First-principles data

- FeSi-type ruthenium monosilicide in #198: PBEsol shear modulus (Hill average) 110.6 GPa, Young's modulus (Hill average) 285.9 GPa, elastic constant C11 329.2 GPa, elastic constant C12 180.1 GPa, elastic constant C44 144.1 GPa
- AuAg4 in R-3m: EAM (force field) shear modulus (Hill average) 31.47 GPa, Young's modulus (Hill average) 86.17 GPa, elastic constant C11 168.1 GPa, elastic constant C12 91.26 GPa, elastic constant C13 75.52 GPa, elastic constant C33 167.7 GPa